compound & system & theory & remark & result \\
\hline
gaseous Fe(CO)4(SMe2) & - & ωB97M-V//PBE0-D3(BJ) & - & multiplicity (2S + 1) of the ground state 1 \\
otherwise hydrogen-covered (000$\bar{1}$) face of 4H-SiC with bilayer steps & reaction NH2* → NH* + H* (decomposition of an adsorbed fragment; the group's H moves to a surface Si atom that is two bonds from its site) at two neighbouring atoms of a step's edge (Si-NH2 and bare Si), cell cross-section 2.62 nm² parallel to the surface & transition-state theory on r2SCAN+rVV10 & this method missed its lab check on barriers & log k (base 10, s⁻¹), 1100 °C 6.8; log k (base 10, s⁻¹), 1350 °C 7.8; log k (base 10, s⁻¹), 1600 °C 8.5 \\
gaseous CF3CF2CHF2 & name: 1,1,1,2,2,3,3-heptafluoropropane & binary-encounter-Bethe (BEB) theory on Hartree-Fock orbitals with an ωB97M-V threshold & not checked against measurements; its ionization threshold is unsure & total electron-impact ionization cross section at 200 eV 10.0 Å²; total electron-impact ionization cross section at 500 eV 6.81 Å²; total electron-impact ionization cross section at 1000 eV 4.40 Å² \\
anatase TiO2 with 3 Sc for Ti and 1 interstitial Sc in 12 formula units & lowest arrangement found, stress-free, space group P1, the ideal anatase cell's axes a ≤ b & DFT-LDA & not checked against measurements; includes local shifts around the defects & average polar shift of Ti in the a direction 0.017 Å; polar displacement parallel to b averaged over titanium sites 0.003 Å; average c-axis polar displacement of titanium atoms 0.005 Å \\